Calculated properties

Ge3S4Te2 [No. 156], constrained to the Sn3S4Te2 lattice by HSE06 hybrid DFT => computed electronic band gap 0.00 eV
Ca4BiTe2Br [I4/mmm] by optB88-vdW => computed electronic band gap 1.11 eV
AgTlSe [Pnma], -1.6% biaxial strain in the (010) plane by r2SCAN meta-GGA => computed electronic band gap 0.82 eV
cesium lithium aluminum chloride (Cs2LiAlCl6) [No. 225] by HSE06 hybrid DFT => computed electronic band gap 5.34 eV
ordered Sr0.5Ca0.5PbO3 [No. 26] by DFT (PBEsol) => computed electronic band gap 0.96 eV
Ca2CN2O [No. 166] by HSE06 hybrid DFT => computed electronic band gap 5.05 eV
Mg6Rh2Pd [P-3m1] by DFT-LDA => computed electronic band gap 0.00 eV
AgGaSiSe4 [No. 82] by SG4 => computed electronic band gap 1.49 eV [measured: AgGaSiSe4 (orthorhombic): band gap 2.33 eV (300 K)]
Mg-Pd-Al compound Mg3Pd4Al2 [No. 164] by DFT-LDA => computed electronic band gap 0.00 eV
rubidium gold bromide (Rb4AuBr3) [No. 65] by r2SCAN meta-GGA => computed electronic band gap 3.72 eV
Si5C [No. 187] by HSEsol => computed electronic band gap 0.00 eV
β-Si3N4 [P63/m] by HSE06 hybrid DFT => computed electronic band gap 5.79 eV [measured: Si3N4 (amorphous): band gap 5.0 eV (298 K)]